At the rev-vdW-DF2 level, one Mn atom on a free-standing 1H-TaS2 sheet with an O impurity on one S site of the upper surface (remark: the same calculation in r2SCAN+rVV10 missed its lab check) shows a binding energy at the most stable site, relative to the free atom (positive = bound) of 3.70 eV, an E_TS − E_free atom for penetration through the sheet of -0.90 eV, a lowest-energy-site energy with respect to bulk manganese of 0.24 eV, an energy of the penetration transition state referenced to bulk Mn of 3.04 eV, an energy at the most stable site relative to an adatom on the pristine sheet of -0.08 eV and a transition-state energy for passing through the sheet, relative to an adatom on the pristine sheet of 2.72 eV.
According to PBE0-D3(BJ), the gas-phase reaction Si(NMe2)3(NEt2) → Si(NHEt)(NMe2)3 + C2H4 (remark: not checked against measurements) has a ΔH_rxn at 298 K of 87.4 kJ mol⁻¹ and an entropy of reaction at 298 K and 1 bar of 173 J/(mol K).
At the r2SCAN on HSE06 geometries level, N in an interstitial position (N_{i}) in 4H-carborundum in P6_3mc, hexagonal (4H polytype, charge 0, spin 1/2, about Cs symmetry, nucleus: Si with 4 C at 1.87 to 1.89 Å, 3.09 Å from the atom with the most spin) shows a spin density integrated over the atom's Voronoi cell of 0.001 electrons.
At the ωB97M-V//ωB97X-D3(BJ) level, the gas-phase EI fragmentation Al(AsH3) + e⁻ → [AsH3]⁺ + Al + 2e⁻ (remark: not checked against measurements) shows a reaction threshold energy from thermochemistry at 0 K of 9.87 eV.
According to r2SCAN, one excess Ba atom in organosilicate low-k dielectric (SiCOH) with 1/4 of bridges as CH2 (averaged over the lowest-energy site in each cell) (remark: not checked against measurements; the glass is a bond-switching model) has a (+2/0) thermodynamic transition level above the valence band edge of 3.27 eV.
According to rev-vdW-DF2, the reaction NbCp(CO)4(g) + 2 SiHCl3(g) + 17/6 H2(g) → NbSi2(s) + 5/3 CH3CCH(g) + 4 CO(g) + 6 HCl(g) (remark: this method missed its lab check, putting depositions too far uphill) has a ΔE_elec of reaction of 8.94 eV, a free energy of reaction, ΔG_r, at 200 °C and a partial pressure of 1 bar for each gas of 4.47 eV, a free energy of reaction, ΔG_r, at 300 °C and a partial pressure of 1 bar for each gas of 3.58 eV and a free energy of reaction, ΔG_r, at 400 °C and a partial pressure of 1 bar for each gas of 2.71 eV.
According to PBEsol, the Ru_3 cluster on α-cristobalite SiO2(101) (4.9 NH2/nm²) (lowest-energy structure found, unreacted with the surface) (remark: the same calculation in r2SCAN+rVV10 missed its lab check; may include a change of the surface itself; rests on an intact structure that is metastable against reacting with the surface; the surface is metastable, as it has a lower form) has an E_f/atom, referenced to the bulk metal of 4.15 eV and an average energy per atom needed to remove all atoms of the cluster from the surface to vacuum as free atoms of 3.61 eV.
According to r2SCAN, a Zn atom (bonded to 5 O; 3.57 Å from the defect) at an O vacancy (charge +2; the missing O was bonded to 3 In and 2 Zn; nearest metals In at 2.5 Å, In at 2.5 Å, Zn at 2.5 Å, In at 2.6 Å and Zn at 2.7 Å) in non-crystalline In-Zn oxide of metal composition In:Zn = 1:5 (remark: not checked against measurements; a learned potential made the glass; without the cell's charged background, about 0.2 eV higher per unit of positive charge; with the core hole its sign may differ) has a Zn 1s BE shift (initial state only) vs. mean Zn BE of the defect-free film of -0.16 eV and a Zn 1s binding energy shift in the initial-state approximation, relative to the same atom without the defect of 0.05 eV.
At the harmonic transition-state theory on optB88-vdW//rev-vdW-DF2 level, the elementary step SiH2F* + * → SiHF* + H* on W(110) (remark: the same calculation in rev-vdW-DF2 missed its lab check on barriers) shows a log₁₀(k_−1/s⁻¹), reverse step, per site with θ = 1 for each reacting adsorbate, T = 300 °C of 9.3.
According to PBEsol on r2SCAN+rVV10 geometries, a free-standing (101) film of 8 cation layers cut from tetragonal (P42/nmc) ZrO2 (indexed on a 3.6 × 3.6 × 5.2 Å cell, with 4 × (O replaced by 2 F) on each face per 45 Å² cell) (remark: not checked against measurements; it may have no barrier to the lower form; only metastable) has a γ_surf (mean of both faces, relative to the crystal and free HF and H2O at 0 K) of -0.9 J/m², a ΔE vs. bulk m-phase (P21/c) and free HF and H2O at 0 K of -74.5 meV per cation, a ΔE per O → 2 F exchange vs. the bare slab (HF in, H2O out, negative if favorable) of -1.458 eV and a magnitude of the vacuum-level step across the film of 0.01 eV.
At the r2SCAN+rVV10 level, HF on hydroxylated monoclinic HfO2(-111) with 2.3 terminal and 2.3 bridging OH per nm² (intact molecule, surface coverage 0.76 nm^-2) (remark: not checked against measurements; at best metastable, as a reacted form is lower in r2SCAN+rVV10) shows an adsorbate binding energy E_b (more negative = stronger binding) of -0.77 eV.
According to HSE06 on r2SCAN+rVV10 geometries, a parallel bilayer of InSe in AbbA BccB stacking (under a vertical pressure of 4 GPa, sites lettered from the bottom, anions in capitals) (remark: not checked against measurements) has a calculated E_g of 1.6 eV.